{"formula": "RbTbCdTe3", "sg": "Cmcm", "xc": "r2SCAN+rVV10", "barycentre of the filled part of the Te 5s band referenced to the valence band edge E_v [eV]": -10.47, "Te 5p electron count per atom (filled states)": 4.8, "barycentre of the filled part of the Te 5p band referenced to the valence band edge E_v [eV]": -1.84}
{"formula": "BaGa3PdPt", "sg": "Cmcm, #63", "xc": "r2SCAN", "imaginary dielectric function ε_2 (interband only) at 0.5 eV": 57, "imaginary dielectric function ε_2 (interband only) at 0.75 eV": 40, "imaginary dielectric function ε_2 (interband only) at 1 eV": 27, "imaginary dielectric function ε_2 (interband only) at 1.25 eV": 24, "imaginary dielectric function ε_2 (interband only) at 1.5 eV": 21, "imaginary dielectric function ε_2 (interband only) at 2 eV": 18}